Simulation summary

compound & symmetry & case & theory & remark & result \\
\hline
2D Pb2SeTe (SnS prototype), top Pb+Se, bottom Pb+Te & - & relaxed from a polar start & HSE06 on r2SCAN+rVV10 geometries & not checked against measurements & in-plane 2D polarization 122 pC/m; electrostatic potential step (vacuum above minus below) 0.158 V; effective charge of a metal atom over its polar displacement 4.6 e \\
hydroxylated anatase TiO2(001) surface (4.7 terminal OH/nm²) & - & surface Ti atom (bonded to 6 O; 1.5 Å below the adsorbate-free surface's top heavy atom) beside intact adsorbed BuPO3H2, coverage 0.78 per nm² & r2SCAN+rVV10 & the real surface's full reconstruction is left out & shortest bond length Ti-O 1.70 Å; longest bond length Ti-O 2.59 Å \\
o-hafnia & Pca21 & Sr_Hf center, charge -1, spin 1/2, about C1 symmetry, nucleus: Hf with 7 O at 2.02 to 2.27 Å, 4.0 Å from the atom with the most spin & DD-PBE0 on HSE06 geometries & this charge is never the stable one; the electron may be partly the host's own & net spin on the atom (in its Voronoi cell) 0.009 electrons \\
Be-doped SiGe (F-43m, 7.3×10²⁰ cm⁻³, 3.12% of Si sites substituted) & - & ordered alloy, periodic array of neutral dopants, at the undoped r2SCAN lattice, no spin-orbit coupling & HSE06 on r2SCAN geometries & not checked against measurements & Fermi level below the valence band edge (undoped host with as many holes in jellium) 0.454 eV \\
gas-phase abstraction Si(CH3)3(N(CH3)2) + Cl → Si(CH2)(CH3)2(N(CH3)2) + HCl & - & - & transition-state theory with Eckart tunneling on PW6B95-D3(BJ)//ωB97X-D3(BJ) & overstated, as the saddle lies below the reactants & log10 of the rate constant in cm³ molecule⁻¹ s⁻¹ (100 °C, high-pressure limit) -9.4; log10 of the rate constant in cm³ molecule⁻¹ s⁻¹ (200 °C, high-pressure limit) -9.5; log10 of the rate constant in cm³ molecule⁻¹ s⁻¹ (300 °C, high-pressure limit) -9.7; log10 of the rate constant in cm³ molecule⁻¹ s⁻¹ (400 °C, high-pressure limit) -9.9 \\
α-quartz silica & P3221 & Hf_Si-Li_i complex, charge +1, atom: Li with 4 O at 1.98 to 1.99 Å and 1 Si at 2.59 Å, part of the defect & r2SCAN & - & Bader charge of Li (ground state) 0.87 e \\
GeSe glass & - & one He atom, at one cell's bottleneck, centred 1.94 Å from the nearest atom of the undisturbed glass, closest contact He to Ge 2.47 Å & transition-state theory on r2SCAN+rVV10 & not checked against measurements; a learned potential made the glass; uncertain by an order of magnitude or more; a real film may be far more permeable & log10 of the permeability in mol/(m s Pa) (that cell's, dilute gas, 25 °C) -25.6; log10 of the permeability in mol/(m s Pa) (that cell's, dilute gas, 200 °C) -21.1; log10 of the permeability in mol/(m s Pa) (that cell's, dilute gas, 400 °C) -18.7 \\
aluminum nitride & - & Li_Al-Va_N complex, charge -2, spin 1/2, about Cs symmetry, nucleus: N with 4 Al at 1.88 to 1.90 Å, 1.9 Å from the atom with the most spin & PBEsol on HSE06 geometries & - & isotropic ¹⁴N hyperfine coupling a 16.6 MHz; axial ¹⁴N hyperfine coupling b (A∥ = a + 2b) 1.38 MHz; net spin on the atom (in its Voronoi cell) 0.033 electrons \\
ZnSnO3 glass & - & reaction Sn-O + H2 → Sn-H + H-O of one molecule with one Sn-O bond, at one 1.96 Å bond picked for a low product, with the attacked Sn bonded to 5 O, and the leaving O to 1 Sn and 2 Zn at angles of 110° and 112° to the bond & transition-state theory on r2SCAN+rVV10 & not checked against measurements; a learned potential made the glass; other bonds change too; reducing the cations instead may be far more favourable; the attacked bond doesn't fully break; no tunnelling or back reaction & log10 of the prefactor in s⁻¹ (including the zero-point term, 25 °C) 12.9; log10 of the prefactor in s⁻¹ (including the zero-point term, 400 °C) 12.8; log10 of the prefactor in s⁻¹ (including the zero-point term, 900 °C) 12.8 \\
amorphous In-Ga-Zn oxide (In:Ga:Zn = 5:1:6) & - & In atom (bonded to 5 O; 3.73 Å from the defect) at an O vacancy holding one H (charge +1; as H on metal; the missing O was bonded to 2 In and 2 Zn; nearest metals Zn at 1.7 Å, In at 2.0 Å, In at 2.6 Å, Zn at 2.8 Å and Zn at 3.0 Å) & r2SCAN & not checked against measurements; a learned potential made the glass; without the cell's charged background, about 0.2 eV higher per unit of positive charge; with the core hole its sign may differ & initial-state In 1s binding-energy shift (relative to its element's mean in the defect-free film) -0.14 eV; initial-state In 1s binding-energy shift (relative to the same atom without the defect) -0.25 eV \\
COOH* on dmpd-precovered Ru(0001) (1.3 dmpd/nm²) & - & 1.59 nm² cell, dmpd: 2,4-dimethylpentadienyl & optB88-vdW//rev-vdW-DF2 & the same calculation in rev-vdW-DF2 missed its lab check on clean surfaces; the clean surface's cell may differ in width & change in adsorption energy from the clean surface (positive if weaker) -0.05 eV \\
rhombohedral YOF & R-3m & Br on O's site & DD-RSH-CAM & the carriers may be the host's own; this method missed its lab check on levels & zero phonon line (hole capture at charge 0) 6.82 eV; relaxation energy (hole capture at charge 0) 1.24 eV; mean phonon energy (hole capture at charge 0) 60 meV; lower bound on the Huang Rhys factor (hole capture at charge 0) 20.7; classical barrier to nonradiative capture (hole capture at charge 0) 6.28 eV; emission peak if radiative (hole capture at charge 0) 5.58 eV \\
4H-silicon carbide & P63mc & Al_i center, 4H polytype, charge +1, no free-carrier scattering, averaged over directions & HSE06 (partly with r2SCAN force constants) + T-matrix and Boltzmann transport & the same calculation in r2SCAN missed its lab check on dopants that give free carriers; the defect's scattering is probably a little low; from a small supercell, whose images affect the defect strongly & lattice thermal conductivity at 300 K (1e17 defects/cm³) 470 W/(m K); lattice thermal conductivity at 300 K (1e18 defects/cm³) 459 W/(m K); lattice thermal conductivity at 300 K (1e19 defects/cm³) 383 W/(m K); lattice thermal conductivity at 300 K (1e20 defects/cm³) 214 W/(m K) \\
non-crystalline In-Ga oxide of metal composition In:Ga = 2:1 & - & O atom (bonded to 2 In and 2 Ga; 3.48 Å from the defect) at interstitial H (charge -1; as a hydroxyl; nearest metals In at 2.5 Å, In at 2.6 Å, In at 2.7 Å, Ga at 2.8 Å and Ga at 3.1 Å) & LAK on r2SCAN geometries & such values missed their lab check; a learned potential made the glass; metals trap two of the electrons, and in HSE06 such forms are almost never as stable as charge +1; includes a lasting rearrangement of the glass & quadrupole coupling C_Q of ¹⁷O 1.24 MHz \\
bare tetragonal SrTiO3(001), TiO2-ended & - & ordered monolayer of the alcohol C18H38O (R-OH → RO* + H*, R = octadecyl, H* on a surface anion), 4.95 molecules per nm², 3 per cell & rev-vdW-DF2 & this kind of calculation missed its lab check; protons moved, so the layer isn't quite the equation's product & monolayer thickness (from the uncoated surface's top atom to the molecules', not counting H) 21.8 Å \\
(0001)-oriented α-Al2O3 with a hydroxylated surface (15.3 bridging OH sites/nm²) & - & band of the Al-O stretch of OH bonded to two Al and Zn (one mode per cell) at the reacting site after the step O-SiMe3* + ZnEt2 → O-ZnEt* + SiMe3Et (earlier: SiMe3(NMe2) binds at O-H and loses NMe2 as HNMe2), 1.4 nm² cell & rev-vdW-DF2 & not checked against measurements; the product may have lower forms; less sure, as it couples to atoms that were held & infrared intensity (per cell, field normal to the surface) 5.3 km/mol \\